Computed values

C5 Si3 Ti2 [P3m1] | DFT (PBE) (remark: doubtful) | electron band mass 0.93 m₀
Ni [Fm-3m] | DFT (PBEsol) | total magnetic moment per atom 0.66 Bohr magnetons per atom; vs experimental value: saturation moment per atom = 0.604 μB (extrapolated to 0 K)
Cd2SeTe [P2] | DFT (PBEsol) | G_VRH 16.97 GPa | aggregate Young's modulus Y (VRH) 44.19 GPa
Ruddlesden-Popper Sr2SnO4 [I4/mmm], +2% biaxial strain in the (001) plane, other dimensions held | GLLB-SC | harmonic mean of the directional hole effective masses 1.864 m₀